{"compound": "RbTmP4O12", "space_group": "P21/c", "system": "O_i center", "method": "r²SCAN with HSE06 band edges", "remark": "4f levels left out", "ε(+2/+1) − Ev [eV]": 0.38, "Ec − ε(+2/+1) [eV]": 7.20, "ε(+1/0) − Ev [eV]": 1.55, "Ec − ε(+1/0) [eV]": 6.03, "ε(-1/-2) − Ev [eV]": 3.67, "Ec − ε(-1/-2) [eV]": 3.91}